DFT results

When a lone Mn adatom on stepped Mg(0001) at the B step (triangular microfacet) is calculated with RPBE (remark: the same calculation in r2SCAN+rVV10 missed its lab check on metal adatoms), the adatom binding energy at the foot of the step, relative to the free atom (negative if bound) is -1.911 eV.
When a single manganese adatom at a close-packed step of Au(100) is calculated with r2SCAN+rVV10 (remark: this method missed its lab check on metal adatoms), the adatom binding energy at the foot of the step, relative to the free atom (negative if bound) is -3.750 eV.
When a lone Pd adatom on stepped Pt(111) at the B step (triangular microfacet) is calculated with r2SCAN+rVV10 (remark: this method missed its lab check on metal adatoms; the slab's magnetism may be an artefact), the adatom binding energy at the foot of the step, relative to the free atom (negative if bound) is -4.316 eV.
We ran r2SCAN+rVV10 on a lone Cu adatom on stepped Zr(0001) at the B step (triangular microfacet) (remark: this method missed its lab check on metal adatoms; the slab's magnetism may be an artefact) and found that its adatom binding energy at the foot of the step, relative to the free atom (negative if bound) is -4.273 eV.
We ran RPBE on a single silver adatom at an A-type step, with its square microfacet, on Cu(111) (remark: the same calculation in r2SCAN+rVV10 missed its lab check on metal adatoms) and found that its adatom binding energy at the foot of the step, relative to the free atom (negative if bound) is -2.144 eV.
We ran RPBE on a single Mg adatom at an A step (with a square microfacet) of Pd(111) (remark: the same calculation in r2SCAN+rVV10 missed its lab check on metal adatoms; the slab's magnetism may be an artefact) and found that its adatom binding energy at the foot of the step, relative to the free atom (negative if bound) is -2.999 eV.
When a single Al adatom at an A step (with a square microfacet), with Bi in every second site of its edge, of Al(111) is calculated with DFT-PBEsol (remark: the same calculation in r2SCAN+rVV10 missed its lab check on metal adatoms; the adatom is metastable, as it's lower once it enters or rearranges the surface; the added element's arrangement is assumed), the adatom binding energy at the foot of the step, relative to the free atom (negative if bound) is -3.452 eV.
When a single zirconium adatom at an A-type step, with its square microfacet, on Co(0001) is calculated with RPBE (remark: the same calculation in r2SCAN+rVV10 missed its lab check on metal adatoms), the adatom binding energy at the foot of the step, relative to the free atom (negative if bound) is -6.321 eV.
When a single Ti adatom at an A step (with a square microfacet) of Re(0001) is calculated with DFT-PBEsol (remark: the same calculation in r2SCAN+rVV10 missed its lab check on metal adatoms), the adatom binding energy at the foot of the step, relative to the free atom (negative if bound) is -7.024 eV.